Compound, Symmetry, Functional, m_e* [m_0]
monoclinic NaLiTlF5, C2/c, DFT-r2SCAN, 0.86